Computed values

Formula  Space group  Case  Method  Remark  Result
Ti2NiAl intermetallic  I4/mmm, no. 139  (100)-oriented surface, 8.2 Å film  r2SCAN meta-GGA  -  mean distance to the nearest neighbour 2.515 Å; distance between the film's outermost nuclei 6.148 Å; shortest distance between two atoms 2.388 Å
NbPt4Pd2 intermetallic  -  film, in (110) orientation,, about 11 Å thick (on the ordered crystal's own axes), with Ni for the outermost Pd  GGA-PBEsol  -  mean distance to the nearest neighbour 2.610 Å; height between the outermost atoms 9.768 Å; distance from a replaced site to the nearest atom of the rest of the film 2.522 Å
platinum monosilicide  -  film, in (100) orientation,, about 8 Å thick, with Al for the outermost Si  GGA-PBEsol  -  mean distance to the nearest neighbour 2.410 Å; height between the outermost atoms 7.417 Å; distance from a replaced site to the nearest atom of the rest of the film 2.436 Å
Sr2Cu6As5  I4/mmm  (101) surface, 12.4 Å film  r2SCAN meta-GGA  -  mean distance to the nearest neighbour 2.528 Å; distance between the film's outermost nuclei 12.24 Å; shortest distance between two atoms 2.357 Å
SrAu2Zn2 intermetallic  I4/mmm, no. 139  (100)-oriented surface, 4.2 Å film  r2SCAN meta-GGA  -  mean distance to the nearest neighbour 2.698 Å; distance between the film's outermost nuclei 2.122 Å; shortest distance between two atoms 2.585 Å
Mg3ScNi4  P4/mmm  (110) surface, 6.5 Å film  r2SCAN meta-GGA  -  mean distance to the nearest neighbour 2.566 Å; distance between the film's outermost nuclei 4.616 Å; shortest distance between two atoms 2.472 Å
plutonium ditelluride (001) surface  P4/nmm, no. 129  8.7 Å film  GGA-PBEsol  -  mean distance to the nearest neighbour 3.164 Å; distance between the film's outermost nuclei 6.437 Å; shortest distance between two atoms 3.086 Å
In3Ga2As3Sb2 (100) surface  Imm2, no. 44  6.5 Å film  r2SCAN meta-GGA  -  mean distance to the nearest neighbour 2.596 Å; distance between the film's outermost nuclei 5.196 Å; shortest distance between two atoms 2.447 Å
W2Al intermetallic  P-3m1, no. 164  (11-20)-oriented surface, 11.1 Å film  r2SCAN meta-GGA  -  mean distance to the nearest neighbour 2.623 Å; distance between the film's outermost nuclei 9.088 Å; shortest distance between two atoms 2.557 Å
In3GaNAs3 (010) surface  Cm, no. 8  10.1 Å film  r2SCAN meta-GGA  -  mean distance to the nearest neighbour 2.298 Å; distance between the film's outermost nuclei 9.105 Å; shortest distance between two atoms 1.850 Å
LaScPt2Zn  I-4m2  (100) surface, 4.1 Å film  r2SCAN meta-GGA  -  mean distance to the nearest neighbour 2.617 Å; distance between the film's outermost nuclei 2.439 Å; shortest distance between two atoms 2.516 Å
Zr2AsN (110) surface  P4/mmm, no. 123  5.0 Å film  r2SCAN meta-GGA  -  mean distance to the nearest neighbour 2.302 Å; distance between the film's outermost nuclei 3.726 Å; shortest distance between two atoms 1.987 Å
Zr2TiN  Immm  (010) surface, 4.1 Å film  r2SCAN meta-GGA  -  mean distance to the nearest neighbour 2.179 Å; distance between the film's outermost nuclei 2.510 Å; shortest distance between two atoms 2.098 Å
TiV2Cr intermetallic  P4/mmm, no. 123  (110)-oriented surface, 6.2 Å film  r2SCAN meta-GGA  -  mean distance to the nearest neighbour 2.471 Å; distance between the film's outermost nuclei 4.146 Å; shortest distance between two atoms 2.368 Å
cadmium mercury zinc telluride (CdHg3ZnTe5)  R3m, no. 160  (11-20)-oriented surface, 6.8 Å film  r2SCAN meta-GGA  -  mean distance to the nearest neighbour 2.737 Å; distance between the film's outermost nuclei 5.067 Å; shortest distance between two atoms 2.591 Å
BiSb5SeTe8  Cm, no. 8  isolated sheet, 2 layers  HSE06+D3  -  mean distance to the nearest neighbour 2.960 Å; height between the outermost atoms 17.82 Å; mean spacing of the layers 10.37 Å
Au3Ag intermetallic  P6_3/mmc, no. 194  (0001)-oriented surface, 9.6 Å film  r2SCAN meta-GGA  -  mean distance to the nearest neighbour 2.878 Å; distance between the film's outermost nuclei 7.261 Å; shortest distance between two atoms 2.871 Å
Zr4C3P (11-20) surface  R-3m, no. 166  8.4 Å film  r2SCAN meta-GGA  -  mean distance to the nearest neighbour 2.289 Å; distance between the film's outermost nuclei 7.702 Å; shortest distance between two atoms 2.169 Å
Ca2Sn2AsP  -  film, in (110) orientation,, about 12 Å thick, with Y for the outermost Ca  GGA-PBEsol  -  mean distance to the nearest neighbour 2.681 Å; height between the outermost atoms 9.226 Å; distance from a replaced site to the nearest atom of the rest of the film 2.661 Å
MgNbRuAl intermetallic  F-43m, no. 216  (110)-oriented surface, 13.3 Å film  r2SCAN meta-GGA  -  mean distance to the nearest neighbour 2.638 Å; distance between the film's outermost nuclei 12.75 Å; shortest distance between two atoms 2.540 Å
cubic caesium potassium antimonide (110) surface  -  12.1 Å film  HSE06 hybrid DFT  -  mean distance to the nearest neighbour 3.643 Å; distance between the film's outermost nuclei 9.674 Å; shortest distance between two atoms 3.559 Å
CaPtAl4  Cmcm  (110) surface, 8.1 Å film  r2SCAN meta-GGA  -  mean distance to the nearest neighbour 2.610 Å; distance between the film's outermost nuclei 7.076 Å; shortest distance between two atoms 2.431 Å
uranium ruthenium silicide (URu2Si2)  I4/mmm, no. 139  (100)-oriented surface, 8.2 Å film  GGA-PBEsol  not the ground state  mean distance to the nearest neighbour 2.469 Å; distance between the film's outermost nuclei 6.324 Å; shortest distance between two atoms 2.308 Å
Sr3CaS4  P4/mmm  (110) surface, 14.7 Å film  HSE06 hybrid DFT  -  mean distance to the nearest neighbour 2.913 Å; distance between the film's outermost nuclei 12.05 Å; shortest distance between two atoms 2.798 Å